Computed values

Crystal	Symmetry	Case	Theory	Remark	Formation energy per atom [eV per atom]
Nb2Se3	P3m1	sheet, 1 layer	optB88-vdW	doubtful: it includes the strain energy of another functional's geometry	-0.74
SrCa<sub>2</sub>Zn<sub>5</sub>Ga<sub>4</sub>	C2, monoclinic	-	LDA	-	-0.37